formula & space group & case & method & remark & result \\
\hline
tetragonal ScGaAlN3 & I4mm & - & PBEsol & - & V/N 9.7 Å³/atom \\
BaCa4Mg & P4/mmm & - & PBEsol & - & V/N 40.1 Å³/atom \\
trigonal Li2H6PtO6 & P-3 & -2.25% biaxial strain in the (0001) plane & BEEF-vdW & - & computed E_gap 2.65 eV \\
Zr3PtAl3Ge2 & P-62m & - & PBEsol & without LO-TO splitting & ω_max(Γ) 346 cm⁻¹ \\
Sc3GeTe2 & P-3m1 & - & PBEsol & - & V/N 23.1 Å³/atom \\
Mg3ZnSe4 & Cmmm & - & SevenNet-0 (machine-learned potential) & - & compression modulus 68 GPa \\
orthorhombic Eu4SSe2Te & Cmmm & - & SevenNet-l3i5 (machine-learned potential) & - & lowest zone-center optical phonon frequency (negative if imaginary) 52.09 cm⁻¹ \\
tetragonal YZn6Sb & P4/mmm & - & r2SCAN & - & V/N 18.8 Å³/atom \\